LaRu2GeN(100) in Cmcm, 7.9 Å thick film | r²SCAN+SOC | density of states within about 0.2 eV of the Fermi level: 0.705 states/eV per atom
W4Te3S5 in Cm | r²SCAN+rVV10 | bulk modulus: 49 GPa
Al2Se3 in I4_1md | HSE | calculated band gap: 3.56 eV [measured: Al2Se3 (wurtzite, P63mc): band gap 3.1 eV (298 K)]
TaNb2Ge6(001) in C222, 13.5 Å thick film | HSE | calculated band gap: 0.00 eV
MgLa2 in P4/mmm, (110) surface, 7.9 Å film | HSE | density of states within about 0.2 eV of the Fermi level: 1.055 states/eV per atom
La2AsSe in I4_1/amd | GGA-PBEsol (remark: without LO-TO splitting) | top optical phonon: 179 cm⁻¹
MgRuAs(10-10) in P-62m, 17.3 Å thick film | HSE | work function: 4.14 eV
RuIn3(100) in P4_2/mnm, 17.5 Å thick film | r²SCAN | mean distance to the nearest neighbour: 2.667 Å | distance between the film's outermost nuclei: 15.89 Å | shortest distance between two atoms: 2.544 Å
K2HfPoO6 in Fm-3m, neutral potassium vacancy (VK), 30-atom cell, chemical potentials of the pure elements | HSE (remark: doubtful: it includes the strain energy of another functional's geometry) | defect formation energy: 5.61 eV
PdTl2F6 in Fm-3m, thallium-site germanium (GeTl), sublattice concentration 1/8 | r²SCAN | calculated gap between filled and empty levels: 0.961 eV
Nb2W2Mo3(100) in C2/m, 14.9 Å thick film | HSE03+SOC | work function: 3.88 eV
V3Ni2 in I4/mmm | vdW-DF (remark: doubtful: it includes the strain energy of another functional's geometry) | energy of formation: -0.13 eV per atom
WMoS2Se2 in P2/m, sheet, 3 layers | HISS+SOC (remark: doubtful) | ionization potential: 6.04 eV
Ti10Zn8AlGa in I4/mmm | GGA-PBEsol | bulk modulus: 123 GPa
NbNi2Zn3 in P4/mmm, nickel-site aluminum (AlNi), sublattice concentration 1/8 | r²SCAN | substitution energy: 0.17 eV
CuC2N3 in Cmcm, carbon-site germanium (GeC), sublattice concentration 1/12 | r²SCAN+D3(BJ) | substitution energy: 1.85 eV
Mg2IrZn2 in C2/c, zinc-site gold (AuZn), sublattice concentration 1/12 | r²SCAN | lattice constant a: 9.692 Å | lattice constant b: 4.859 Å | lattice constant c: 7.088 Å | mean distance from the doped site to its 12 nearest neighbours: 2.808 Å | change in volume per atom: 0.621 %
Nb3Ru in Fm-3m, neutral hydrogen at an interstitial site (H_i), 32-atom cell, chemical potentials of the pure elements | r²SCAN+rVV10 | defect formation energy: 0.09 eV
Sc7GaN8 in C2/m, O substituting for N (site 2 of 4), 1 in 24 | HSE (remark: doubtful: it includes the strain energy of another functional's geometry) | substitution energy: -3.01 eV
MgZn3O4 in Cmmm, zinc-site cadmium (CdZn) (site 2 of 2), sublattice concentration 1/12 | HSE (remark: doubtful: it includes the strain energy of another functional's geometry) | substitution energy: 1.43 eV
Cd2CuP2O8(001) in P-1, 13.0 Å thick film | r²SCAN+D3(BJ)-ATM | ionization potential: 6.62 eV
TaNb11, film with its surfaces parallel to the (001) planes, with a thickness of about 15 Å | GGA-PBEsol | lattice constant a: 4.634 Å | lattice constant b: 9.233 Å | mean distance to the nearest neighbour: 2.774 Å | height between the outermost atoms: 12.82 Å
Y2IrAl3 in P6_3/mmc, yttrium-site lanthanum (LaY), sublattice concentration 1/12 | r²SCAN | lattice constant a: 5.532 Å | lattice constant c: 8.705 Å | mean distance from the doped site to its 16 nearest neighbours: 3.276 Å | change in volume per atom: 0.822 %
Li2BaGeO4(100) in I-42m, 13.4 Å thick film | r²SCAN+D3(BJ)-ATM | ionization potential: 6.05 eV
Ni6InSb in P-6m2, neutral nickel vacancy (VNi) (site 1 of 2), 24-atom cell, chemical potentials of the pure elements | r²SCAN | defect formation energy: 0.69 eV
Sc2InN3 in P4/mmm, neutral indium vacancy (VIn), supercell of 48 atoms | r²SCAN (remark: doubtful) | net spin moment of the cell: 0.165 μB | largest spin moment on one atom: 0.040 μB
quartz (SiO2) in P3_221, silicon-site iron (FeSi), sublattice concentration 1/9 | GGA-PBEsol | net spin moment of the cell: 4 μB | largest spin moment on one atom: 2.878 μB
Ag3PSe4 in Pmn2_1, selenium-site antimony (SbSe) (site 1 of 3), sublattice concentration 1/16 | PET-OMat-S (machine-learned potential) | substitution energy: 1.05 eV
Y3In3SeS5 in Cm | LDA | hole mass (harmonic mean over directions): 0.287 m_e
Sr3Si2As4(001) in C2/c, 9.3 Å thick film | HSE (remark: doubtful: it includes the strain energy of another functional's geometry) | surface energy: 0.44 J/m²
GeTe in P3m1, two-dimensional structure, 2 monolayers | optB86b-vdW (remark: doubtful) | electron affinity: 4.24 eV [measured: GeTe (R3m): electron affinity 4.2 eV (2e+20 carriers per cm³, from Al-Al2O3-GeTe junction, tunnelling)]
double perovskite Ca2FeReO6(010), 11.1 Å thick film | vdW-DF2 (remark: doubtful) | work function: 4.74 eV